| crystal | symmetry | case | method | remark | result |
|---|---|---|---|---|---|
| surface reaction CH2CHCH2* + O* ⟶ CH2CHCH* + OH* on the Ru(0001) slab | - | - | harmonic transition-state theory on RPBE//rev-vdW-DF2 | - | log10 of the forward rate constant in s⁻¹ at 200 °C, per site at unit coverages -1.4; log10 of the forward rate constant in s⁻¹ at 300 °C, per site at unit coverages 1.1; log10 of the forward rate constant in s⁻¹ at 400 °C, per site at unit coverages 2.9; log10 of the site-normalized backward rate constant in s⁻¹ at unit coverages, 300 °C 4.3 |
| Mo | Im-3m | V on Mo's site | r2SCAN + defect scattering theory | - | specific residual resistivity (dilute limit) 0.236 μΩ cm per at.% |
| amorphous SiO2 with 4.1 OH per nm² | - | reaction O-H* + HfCp(NMe2)3 → O-Hf(C5H5)(NMe2)2* + HNMe2 (HfCp(NMe2)3 = (cyclopentadienyl)tris(dimethylamido)hafnium) at a full inhibitor layer of acetic acid (bound by AcOH + OH* → C2H3O2* + H2O; 3.4 per nm²), less one molecule per cell,, 1.45 nm² cell, gas at 10 Pa | transition-state theory on r2SCAN+rVV10 | not checked against measurements; from a constrained structure, not a true saddle; one patch of a glass that a learned potential made; the slab has a lower form; with estimated vibrations | log10 of the site-normalised net rate (s⁻¹) at 150 °C, parallel reactions not considered -1.9; log10 of the site-normalised net rate (s⁻¹) at 250 °C, parallel reactions not considered -2.5; log10 of the site-normalised net rate (s⁻¹) at 350 °C, parallel reactions not considered -2.9 |
| reduced-density amorphous InGaZnO4 (ρ = 5.53 g cm⁻³) | - | O atom (bonded to 1 In, 2 Ga and 1 Zn; 3.96 Å from the defect) at interstitial H (charge -1; as a hydroxyl; nearest metals In at 2.5 Å, Ga at 2.6 Å, In at 2.8 Å, In at 2.8 Å and Zn at 2.9 Å) | DFT-r2SCAN | such values missed their lab check; a learned potential made the glass; it may ionize in a larger cell; metals trap two of the electrons, and in HSE06 such forms are almost never as stable as charge +1 | nuclear quadrupole coupling constant C_Q of ¹⁷O 1.49 MHz; electric field gradient asymmetry parameter 0.70 |
| amorphous In-Ga-Zn oxide (In:Ga:Zn = 4:2:3) | - | - | DFT-HSE06 | a learned potential made the glass | In character of the lowest unoccupied state 28 %; Ga character of the lowest unoccupied state 8 %; Zn character of the lowest unoccupied state 14 %; O character of the lowest unoccupied state 51 % |
| gas-phase formation of NbHF4 and AlH2F from NbF5 and AlH3 via ligand exchange | - | - | ωB97X-D3(BJ) | - | length of the reacting Nb–F bond in the first reactant 1.87 Å; Mayer bond order in reactant 1 of the Nb–F bond involved in the reaction 0.93; net charge on the Nb atom in reactant 1 by Hirshfeld partitioning 1.16 e; R_Al–H (reacting bond in reactant 2) 1.59 Å; Mayer bond index for the Al-H bond that reacts in the second reactant 0.95; q(Al) (Hirshfeld, second reactant) 0.49 e |
| aqueous oxidation of the Si-C bond of Si(OSiH3)3-CH3 (a cluster model of a low-k organosilicate) by HO2⁻ | - | reactants plus 3 explicit H2O, etchant conc. 1 M, multistep oxidative route | PBE0-D3(BJ)/SMD//B3LYP-D4 | this method missed its lab check | free energy of the pre-reaction complex with respect to the isolated reactants at 25 °C 30.4 kJ mol⁻¹; ΔG_TS1 relative to the sum of the isolated reactants (Si–O bond making, T = 25 °C) 53.6 kJ mol⁻¹; ΔG(INT) vs. separated reactants (adduct, 25 °C) 30.5 kJ mol⁻¹; Gibbs energy of the second transition state relative to the separated reactants (C-O forms, Si-C breaks and O-O breaks, 25 °C) 103.0 kJ/mol; G_rel of the product complex (25 °C, reference: infinitely separated reactants) -331.5 kJ mol⁻¹ |
| AuIn2 | Fm-3m | - | DFT-PBEsol | not checked against measurements | resistivity–mean free path product, constant-λ approximation 11.1 ×10⁻¹⁶ Ω m² |
| InP (F-43m) with Cd on 3.12% of the In sites (6.1×10²⁰ cm⁻³) | - | periodic array of neutral dopants, at the undoped r2SCAN+rVV10 lattice, no spin-orbit coupling | DFT-r2SCAN | the same calculation in HSE06 missed its lab check | doping-induced increase in optical bandgap 0.298 eV; optical effective mass of holes m*_opt 0.518 m_e; plasma energy Ep without background dielectric screening 1.28 eV |
| monoclinic (P21/c) Hf0.5Zr0.5O2 | - | clamped to the polar phase's (101) plane at -2% biaxial strain, in its own lowest orientation, one quasi-random Hf16Zr16O64 cell | DFT-PBEsol | not checked against measurements; the monoclinic phase is strongly distorted | minimum pseudocubic lattice parameter 4.934 Å; pseudocubic lattice parameter bpc, with apc ≤ bpc ≤ cpc 5.191 Å; longest pseudocubic lattice parameter 5.471 Å |
| amorphous multicomponent oxide with In, Ga and Zn cations in a mole ratio of 1:1:2 | - | Zn atom (bonded to 4 O; 2.58 Å from the defect) at an O vacancy (charge +2; the missing O was bonded to 2 Ga and 1 Zn; nearest metals Zn at 1.9 Å, Ga at 2.2 Å, Zn at 2.5 Å, Zn at 2.6 Å and Ga at 2.9 Å) | DFT-r2SCAN | not checked against measurements; a learned potential made the glass; includes a lasting rearrangement of the glass; without the cell's charged background, about 0.2 eV higher per unit of positive charge; with the core hole its sign may differ | initial-state chemical shift of the Zn 1s binding energy from its mean in the defect-free film 0.21 eV; Zn 1s BE shift (initial state only, same atom, defective minus pristine) 0.41 eV |
| Mo3Al | Pm-3n | oxygen interstitial | r2SCAN + defect scattering theory | not checked against measurements | specific residual resistivity (dilute limit) 23.8 μΩ cm per at.% |
| amorphous oxide of In and Ga in the atomic ratio 1:1 | - | Ga atom (bonded to 4 O at 1.82 to 1.90 Å) (the lower in coupling of 2 such), quenched sample no. 4, free of defects | DFT-r2SCAN | such values missed their lab check; a learned potential made the glass | ⁷¹Ga quadrupole coupling C_Q (eQV_zz/h) -17.6 MHz; electric field gradient asymmetry parameter 0.64 |
| YNiB4 | I4/mmm | geometry optimized at the r²SCAN level | LAK | - | ballistic conductance per unit area across the (001) plane 0.325 ×10¹⁵ S/m²; ballistic conductance per unit area across the (100) plane 0.322 ×10¹⁵ S/m²; ballistic conductance per unit area across the (110) plane 0.316 ×10¹⁵ S/m²; ballistic conductance per unit area across the (101) plane 0.338 ×10¹⁵ S/m²; ballistic conductance per unit area across the (111) plane 0.330 ×10¹⁵ S/m² |
| gas-phase dissociative electron attachment e⁻ + Mo(O)Et → MoEt + O⁻ | - | - | PBE0-D3(BJ)//ωB97X-D3(BJ) | not checked against measurements | thermochemical onset at 0 K 4.49 eV |
| gaseous In(NHMe) | - | name: (methylamido)indium | ωB97M-V//ωB97X-D3(BJ) | not checked against measurements; more diffuse functions might bind the anion more | adiabatic electron affinity 0.06 eV; negative-ion vertical detachment energy 0.06 eV |
| amorphous Si3N4 with 4.3 NH2 and 4.3 NH per nm² | - | reaction N-H* + MoCp2H2 → N-MoH(C5H5)2* + H2 (MoCp2H2 = bis(cyclopentadienyl)dihydridomolybdenum) at a full inhibitor layer of acetylacetone (enol) (bound by Hacac + NH2* → C5H7O2* + NH3; 3.4 per nm²), 1.16 nm² cell, gas at 10 Pa | transition-state theory on rev-vdW-DF2//r2SCAN+rVV10 | not checked against measurements; from a constrained structure, not a true saddle; its edge-sharing tetrahedra may be unusually reactive; its electronic state is in doubt; one patch of a glass that a learned potential made; the slab has a lower form; with estimated vibrations | log k (base 10, k in s⁻¹) for the surface reaction from the adsorbed state at 250 °C -50.8 |
| second transition state in the aqueous cleavage of the Si-N bond of SiCl(OH)2-NHSiH3 (a cluster model of nitride with leftover Cl) by HF | - | 3 further explicit waters, etchant at 1 mol/L, associative path; at this point: H transfer | ωB97M-V/SMD//B3LYP-D4 | - | Wiberg bond index of the Si–N bond to the leaving group 0.63; net atomic charge of the silicon centre from intrinsic atomic orbitals 1.82 e; IAO-derived partial atomic charge on the N being displaced -1.08 e |
| HCO* → CO* + H* on Rh(211) | - | - | RPBE//rev-vdW-DF2 | - | activation barrier relative to the adsorbed reactant 0.05 eV |
| amorphous oxide of Ga and Zn in the atomic ratio 1:5 | - | O vacancy holding one H (charge 0; as H on metal; the missing O was bonded to 4 Zn; nearest metals Zn at 1.8 Å, Zn at 1.8 Å, Zn at 2.2 Å, Zn at 2.7 Å and Zn at 3.3 Å) | DFT-HSE06 | not checked against measurements; a learned potential made the glass; it may ionize in a larger cell | energy with respect to the mean of the two adjacent charge states (positive means this state is never stable) 1.06 eV |
| B in place of one Ir atom 3.8 Å below the Ir(100) surface | - | B relaxes off the site | r2SCAN+rVV10 on rescaled rev-vdW-DF2 geometries | the same calculation in rev-vdW-DF2 missed its lab check on pure metals; the real surface reconstructs, unlike this one | ΔE_sub (B from BH3(g) − 3/2 H2(g), Ir to Ir(s)) 0.64 eV |
| transition state of the gas-phase reaction Hf(CH3)2Cp2 + HOSiH2OSiH2OH → Hf(OSiH2OSiH2OH)(CH3)Cp2 + CH4 | - | singlet path; second reactant: a molecular model of a pair of neighbouring silanols; surface modeled: silica | ωB97X-D3(BJ) | - | length of the breaking Hf–C bond 2.52 Å; Mayer bond order of the scissile hafnium–carbon bond 0.71; length of the breaking H–O bond 1.07 Å; Mayer bond order of the scissile hydrogen–oxygen bond 0.57; interatomic distance R(Hf-O) of the incipient bond 2.29 Å; Hf–O Mayer bond order (forming bond) 0.40 |
| gaseous PBr3 | - | name: phosphorus tribromide | B2GP-PLYP-D3(BJ)//ωB97X-D3(BJ) | - | first vertical ionization energy 9.77 eV |
| F on O's site in amorphous Ga-Zn oxide (Ga:Zn = 5:1) | - | at an O site originally bonded to Ga at 1.83 Å, Ga at 1.86 Å, Ga at 1.93 Å | DFT-r2SCAN | a learned potential made the glass; not checked against measurements; one site in one model | reaction energy ΔE for V_O (charge 0) + ½F2 → filled site (charge +1) with EF at the conduction band minimum (negative if favourable) -3.83 eV; reaction energy ΔE for V_O (charge +2) + ½F2 → filled site (charge +1) with EF at the conduction band minimum (negative if favourable) -5.55 eV |